| formula | space group | system | method | result |
|---|---|---|---|---|
| RaCa2Sb2 | P-3m1 | Sn substituting for Sb, 1 in 12 | GGA-PBEsol | total magnetization of the cell 1 μ_B; maximum local spin moment 0.322 μ_B |
| Ni3Fe | P63/mmc | (0001) surface, 8.0 Å film | r²SCAN | net magnetic moment μ 1.32 μ_B/atom |
| rhombohedral Cs3K3As2 | R-3m | - | SevenNet-l3i5 (machine-learned potential) | stiffness matrix element C11 22.87 GPa; stiffness matrix element C12 23.83 GPa; stiffness matrix element C13 14.66 GPa; stiffness matrix element C33 43.70 GPa; stiffness matrix element C44 7.47 GPa; maximum zone-centre phonon frequency ω_max of the modelled cell 213.6 1/cm |
| rhombohedral cesium hexachloroniobate(V) | R-3m | Ta(Nb) defect, on 1 of 4 sublattice sites | r²SCAN | cell length a 6.924 Å; lattice parameter c 18.88 Å; average distance from the impurity site to the 6 nearest atoms 2.359 Å; relative change in volume per atom 0.096 % |